First-principles data

| formula | space group | system | functional | remark | result |
|---|---|---|---|---|---|
| MoO2Br2* dissociation to MoOBr2* + O* on H/Mo(110) with 5.3 H atoms/nm² | - | 1.12 nm² surface supercell | rev-vdW-DF2 | this method missed its lab check on clean surfaces' barriers; the barrier may be too high, as the path starts above the reactants' lowest state | TS energy vs. gas-phase reactant -4.71 eV; ΔE_TS relative to the clean surface (gas-phase reference for both) 0.37 eV |
| Nb | Im-3m | jump of one solute Mg atom into a neighboring Nb vacancy, 2.86 Å jump with fractional vector 0.5, 0.5, 0.5 | RPBE + a wind-force scattering model | the same calculation in r2SCAN missed its lab check; its sign is often wrong in transition metals | electron-wind parameter K = ρZ_wind for I ∥ jump vector, counted negative when the wind drives the atom along the electron flow 53 μΩ-cm |
| α-cristobalite SiO2(101) with 4.9 Q³ silanols/nm² | - | surface O atom (bonded to Si, and to Hf of the adsorbate; 0.3 Å below the adsorbate-free surface's top heavy atom) beside the adsorbed product of the step Hf-O-H* + LaCp3 → Hf-O-La(C5H5)2* + CpH (earlier: HfCl4 binds at O-H and loses Cl as HCl, then H2O replaces the grafted group's Cl with OH, releasing HCl (three times)), 0.61 nm⁻² coverage | r²SCAN ΔSCF on r²SCAN+rVV10 geometries | its lab check passed, but had no case like this; the product may have lower forms | O 1s XPS peak position on a binding-energy scale zeroed at the adsorbate-free surface's vacuum level and calibrated with one measured line 537.16 eV; O 1s CLS relative to the substrate component -0.81 eV; initial-state component of the O 1s binding energy shift with respect to the substrate line -0.21 eV; final-state contribution to the O 1s core-level shift relative to the substrate peak -0.60 eV |
| clean Si(001)-(2×1) with one top-layer Ga neighbour that is not bonded to the reaction site, at the nearest like site | - | reaction SiH3CH3(g) → SiH2CH3* + H* (dissociative adsorption) at the two atoms of one dimer (bare Si and bare Si), surface cell area 2.36 nm² | r²SCAN+rVV10 | - | ΔZPE‡ (transition state minus adsorbed state) -0.02 eV; zero-point vibrational energy (ZPVE) correction to the TS energy, relative to the separated reactants 0.01 eV; zero-point vibrational contribution to ΔE_ads in the pre-reaction state 0.03 eV; zero-point correction to ΔE_rxn, from the separated reactants to the product 0.04 eV |
| antipolar orthorhombic (Pbca) Hf0.5Zr0.5O2 doped with 6.25 cat.% Ti | - | epitaxial constraint: polar phase (001), biaxial strain -3%, orientation of lowest energy for this phase, 1 SQS, Hf15Zr15Ti2O64 | r²SCAN+rVV10 | - | ECN of O 3.4; mean bond length around O 2.123 angstrom |
| gaseous Sb(SH) | - | name: (sulfanyl)antimony | B2GP-PLYP-D3(BJ)//ωB97X-D3(BJ) | not checked against measurements | IE_v 7.84 eV; adiabatic IP 7.81 eV; vertical electron affinity 1.30 eV; electron affinity (adiabatic) 1.38 eV; anion vertical electron detachment energy (VEDE) 1.38 eV |
| Si(111):H (1 H per top Si) | - | etch step (*Si)Si(OH)3 + H2O(g) + NH3(g) → *SiH + NH3(g) + Si(OH)4(g) (H2O breaking the last Si-Si back bond, with NH3 as the proton's relay; once the site has reacted with 2 H2O), 1.15 nm² supercell | RPBE//r²SCAN+rVV10 | r2SCAN+rVV10 missed its lab check on barriers; a higher saddle may lie on the way; may include the relief of strain in an etched pit | backward activation energy E_a,b (adsorbed products as reference) 2.23 eV |
| single gas-phase pair of neutral Tc and Sb atoms | - | pair potential normalized to the Coulomb repulsion of the bare nuclei, lowest electronic state obtained | scalar-relativistic r²SCAN | not checked against measurements | interatomic screening function at 0.35 Å separation 0.0946; interatomic screening function at 0.4 Å separation 0.0743; interatomic screening function at 0.45 Å separation 0.0601; interatomic screening function at 0.5 Å separation 0.0496; interatomic screening function at 0.6 Å separation 0.0341; interatomic screening function at 0.7 Å separation 0.0229 |
| B substituting for Si at the coincidence interface of C54 TiSi2(001) with two sheets of graphene | - | substituting on the most open Si site, one solute atom per 0.59 nm², matched at 1:4 surface cells, rotated by 0.1°, graphene strained by -2.8% and -3.4%, with a the shortest axis and c the longest | r²SCAN+rVV10 | not checked against measurements; an idealized interface, with no sites tried inside the graphene; the solute relaxes over 1 Å off that site | solute binding energy relative to a substitutional site in bulk TiSi2, negative if bound -1.11 eV |
| N-for-O substitution in the TaN(001)/a-HfO2/TaN(001) stack (excess O: 4.8 nm⁻²) | - | 2.1 Å from the outermost atomic plane of the electrode at interface 1, coordinated by 2 Hf and 1 Ta, 8.0×10¹³ cm⁻² | r²SCAN | one site in one model; includes a wider rearrangement of the stack; only its sign was checked against measurements | change in the barrier to electrons at the gate electrode (positive when the effective work function goes up) 0.05 eV |
| aqueous-phase scission of the silicon–oxygen bond in Si(OH)F2-OSiH3 (a molecular model for SiO2) by H2SO4 | - | 3 extra explicit H2O, [preassociated etchant] = 1 M, associative mechanism | ωB97M-V/SMD//B3LYP-D4 | this method missed its lab check; the change with temperature is unreliable | ΔG‡ at 80 °C (maximum rise in G from the reactants or any prior minimum) 80.7 kJ mol⁻¹; lg(k/s⁻¹) per bond from Eyring theory at 80 °C and c(preassociated etchant) = 1 mol/L 0.9; ΔG‡ at 160 °C (maximum rise in G from the reactants or any prior minimum) 96.8 kJ mol⁻¹; lg(k/s⁻¹) per bond from Eyring theory at 160 °C and c(preassociated etchant) = 1 mol/L 1.3 |
| a free-standing (100) film of 12 cation layers cut from tetragonal (P42/nmc) HfO2 | - | indexed on a 3.6 × 3.6 × 5.2 Å cell, bare | r²SCAN on r²SCAN+rVV10 geometries | not checked against measurements | total energy of the corresponding bulk phase relative to the bulk m-phase (P21/c) 147.5 meV per cation |
| 3C-SiC | F-43m | Ga on C's site | HSE | not checked against measurements | emission FWHM at 300 K for hole capture in charge state -1 0.41 eV |
| Cu in place of one Si atom 3.2 Å below the Si-terminated Mo3Si(110) surface | - | - | r²SCAN+rVV10 on rescaled rev-vdW-DF2 geometries | the same calculation in rev-vdW-DF2 missed its lab check on pure metals | formation energy of substitutional Cu on the Si site (referenced to the elemental solids) 1.51 eV |
| a-Al2O3 (7.2 F/nm²) | - | surface F atom (bonded to Al; 0.5 Å below the surface's top heavy atom; one of 2 alike) | r²SCAN+rVV10 | one small patch, and a learned potential made the glass; the surface is metastable, as it has a lower form | internuclear distance of the fluorine-aluminum bond 1.66 angstrom |
| diffusion of the Ru vacancy along the Σ5 (210)[001] symmetric tilt grain boundary in CsCl-type RuAl | - | - | GGA-PBEsol | not checked against measurements | segregation energy referenced to the identical defect in bulk RuAl (negative values favor segregation) -0.56 eV |
| formation of the CH3CHBr⁺/H⁻ ion pair in electron collisions with free C2H5Br molecules | - | parent molecule: bromoethane | PBE0-D3(BJ)//ωB97X-D3(BJ) | not checked against measurements | thermochemical reaction threshold ΔE(0 K) 11.22 eV |
| amorphous InGaZnO_x (In/Ga/Zn molar ratio 1/3/6) | - | O atom (bonded to 1 Ga and 2 Zn; 2.96 Å from the defect) at an O vacancy (charge 0; the missing O was bonded to 2 Ga and 2 Zn; nearest metals Ga at 1.4 Å, Ga at 1.6 Å, Zn at 2.1 Å, Zn at 2.5 Å and Zn at 3.3 Å) | HSE06 on r²SCAN geometries | such values missed their lab check; a learned potential made the glass | C_Q (e²qQ/h) of ¹⁷O 4.96 MHz |
| CH2NH2(ads) → CH2NH(ads) + H(ads) on NiAl(110) with mixed Al/Ni termination | - | - | r²SCAN+rVV10//rev-vdW-DF2 | not checked against measurements | reaction energy relative to isolated adsorbed species, without coadsorbate interactions -0.04 eV |
| S vacancy near the interface of amorphous HfO2 on monolayer MoS2 | - | z = 1.5 Å into the ML MoS2 from interface 2, site with 3 Mo nearest neighbours | HSE06+D3(BJ) | one site in one model; a broken-symmetry spin state; this method missed its lab check | vertical level above valence band of monolayer MoS2 (charge -1 to -2) 2.21 eV; energy gained by relaxing the defect in charge state -2 from the geometry of charge state -1 0.22 eV; vertical level above valence band of monolayer MoS2 (charge -2 to -1) 1.82 eV; energy gained by relaxing the defect in charge state -1 from the geometry of charge state -2 0.17 eV; offset ΔQ of the potential energy minima in the configuration coordinate diagram, -1/-2 5.3 amu^½ Å |
| amorphous In-Ga-Zn oxide (In:Ga:Zn = 2:1:1) | - | In atom (bonded to 6 O; to 5 O without the defect; 2.56 Å from the defect) at an O vacancy holding two H (charge +2; as one H on metal and a hydroxyl; the missing O was bonded to 1 In, 1 Ga and 1 Zn; nearest metals Ga at 1.8 Å, Zn at 2.1 Å, In at 2.1 Å, Ga at 3.0 Å and Zn at 3.6 Å) | r²SCAN | such values missed their lab check, which had only other elements; a learned potential made the glass; includes a lasting rearrangement of the glass | quadrupole coupling constant C_Q of ¹¹⁵In 168 MHz; quadrupolar asymmetry parameter η_Q 0.84 |
| low-density amorphous structure of InGaZnO4 at 5.24 grams per cubic centimetre | - | O atom (neighbours Ga at 1.83 Å (which has 3 O), In at 2.15 Å (5 O), In at 2.17 Å (5 O); 2.78 Å from the defect) at an O vacancy (charge +1; the missing O was bonded to 2 Ga and 2 Zn; nearest metals Ga at 1.7 Å, Zn at 2.1 Å, Zn at 2.3 Å, Ga at 2.6 Å and Zn at 3.5 Å) | r²SCAN | a learned potential made the glass; the structure isn't a minimum in HSE06; this form is never the stable one in HSE06 | N_s↑ − N_s↓ in the atom's PAW sphere 0.007 electrons; p component of the local spin magnetization in the PAW sphere 0.052 electrons |
| gas-phase dissociation Si2H5(NiPr2) → SiH3SiHN(CH(CH3)2)2 + H | - | parent molecule: (diisopropylamino)disilane | B2GP-PLYP-D3(BJ)//ωB97X-D3(BJ) | not checked against measurements | ΔE_diss(0 K) 3.52 eV |
| nickel disilicide (NiSi2) | Fm-3m | randomly distributed O interstitials, 2.9 defects per 100 lattice sites | GGA-PBEsol | - | root-mean-square displacement of atoms from their ideal lattice positions 0.16 angstrom; largest principal strain against the perfect crystal at equal volume (in any cell, uncertain by up to 2 points) 0.7 %; average interstitial–Si coordination number 2; average interstitial–Ni coordination number 1 |
| an isolated pair of neutral Sc and Sn atoms | - | lowest electronic state found, relative to the separate atoms | scalar-relativistic PBE0 | not checked against measurements | interaction energy at a separation of 1.2 Å 73.78 eV; interaction energy at a separation of 1.3 Å 49.80 eV; interaction energy at a separation of 1.4 Å 33.60 eV; interaction energy at a separation of 1.5 Å 22.30 eV; interaction energy at a separation of 1.6 Å 14.66 eV; interaction energy at a separation of 1.8 Å 5.941 eV |
| clean cubic TaN(100) in a distorted geometry | - | C atom (in C3H9Si; bonded to 3 H and Si; C-Si 1.92 Å) of reacted SiMe3(NHSiMe3) (split into C3H10NSi (on Ta) and C3H9Si (on Ta)), 0.65 nm⁻² coverage | r²SCAN ΔSCF on r²SCAN+rVV10 geometries | not checked against measurements; the thin slab distorts; the surface is metastable, as it has a lower form; the slab is probably too thin, so it may be 0.4 eV off; other products may be lower | core-level C 1s binding-energy shift (relative to C bonded to 3 H and Si in gaseous SiMe3(NHSiMe3), after adding the adsorbate-free surface's work function) -1.82 eV; initial-state part of the C 1s shift (relative to C bonded to 3 H and Si in gaseous SiMe3(NHSiMe3), after adding the adsorbate-free surface's work function) 0.41 eV; final-state (screening) part of the C 1s shift (relative to C bonded to 3 H and Si in gaseous SiMe3(NHSiMe3), after adding the adsorbate-free surface's work function) -2.23 eV |
| Ga-Zn-O in the amorphous phase (Ga:Zn at. ratio 1:2) | - | Zn atom (neighbours O at 1.96, 1.97, 1.98 and 1.99 Å; nearest metal Ga at 3.14 Å; 5.21 Å from the defect) at interstitial H (charge 0; as a hydroxyl; nearest metals Ga at 2.4 Å, Zn at 2.5 Å, Ga at 2.6 Å, Zn at 2.7 Å and Zn at 2.8 Å) | HSE06 on r²SCAN geometries | not checked against measurements; a learned potential made the glass; the isotropic part lacks core polarization; this form is never the stable one in HSE06 | A_iso(⁶⁷Zn) 15.5 MHz; principal ⁶⁷Zn hyperfine coupling constant of smallest magnitude 14.3 MHz; ⁶⁷Zn hyperfine tensor eigenvalue of second-largest magnitude 14.8 MHz; principal value of A(⁶⁷Zn) with the largest magnitude 17.3 MHz |
| gaseous Al(NCO)3⁺ | - | doublet, cation of: tris(isocyanato)aluminium | ωB97X-D3(BJ) | - | net Hirshfeld charge on the Al atom 0.91 e; least positive Hirshfeld charge on one isocyanato ligand -0.14 e; most positive Hirshfeld charge on one isocyanato ligand 0.11 e; Hirshfeld ρ_s(Al) 0.01; lowest Hirshfeld spin population on one isocyanato ligand 0.01; highest Hirshfeld spin population on one isocyanato ligand 0.49 |
| gallium nitride (GaN) | - | point defect W_i, net magnetization 1 μB (q = +3), 2 μB (q = +2), metastable geometry for q = +3 | HISS | such values missed their lab check | photoluminescence linewidth at 0 K for recombination of a conduction-band electron with the defect in charge state +3 0.44 eV |
| In-Zn-O in the amorphous phase (In:Zn at. ratio 1:1) | - | In atom (neighbours O at 2.10, 2.16, 2.17, 2.18, 2.28 and 2.32 Å; nearest metal Zn at 3.10 Å; 3.83 Å from the defect) at interstitial H (charge +1; as a hydroxyl; nearest metals In at 2.5 Å, In at 2.6 Å, In at 2.9 Å, In at 3.2 Å and Zn at 3.2 Å) | r²SCAN ΔSCF | not checked against measurements; a learned potential made the glass; includes a lasting rearrangement of the glass; without the cell's charged background, about 0.2 eV higher per unit of positive charge | ΔE_B(In 3d) with respect to the pristine-film In average 0.15 eV |
| gas-phase reaction MoF6 → MoF5 + F | - | - | r²SCAN+rVV10//PBE0-D3(BJ) | - | enthalpy change for the reaction at 298 K 413.4 kJ mol⁻¹ |
| the reaction CH2CC* → CH2C* + C* on Mo/N-terminated β-Mo2N(001) | - | - | harmonic transition-state theory on r²SCAN+rVV10//rev-vdW-DF2 | the same calculation in rev-vdW-DF2 missed its lab check on barriers; the program warned about an electronic state | log10 k_f(200 °C) in s⁻¹ -5.1; log10 k_f(300 °C) in s⁻¹ -1.7; log10 k_f(400 °C) in s⁻¹ 0.7 |